{"compound": "rhombohedral Ga3AlPAs3", "space_group": "R3m", "system": "under biaxial strain of +2% in the (0001) plane", "method": "DFT-PBEsol", "V/N [A^3/atom]": 22.8}
{"compound": "α-silicon nitride", "space_group": "P31c", "system": "uniaxial [11-20] strain of +0.8%", "measured": "Si3N4 (amorphous): electron mass = 0.5 m_e (film, approximate value)", "method": "DFT-PBE", "CBM effective mass [m_0]": 0.70}
{"compound": "orthorhombic K4Pd3AuPb4", "space_group": "C222", "method": "DFT-PBEsol", "E_f [eV/atom]": -0.21}
{"compound": "tetragonal niobium oxytrichloride", "space_group": "P-421m", "system": "uniaxial [100] strain of +3.6%", "method": "PET-OMat-S+D3(BJ) (machine-learned potential)", "strain energy [meV atom⁻¹]": 0.906, "tension-positive uniaxial stress [GPa]": 0.308}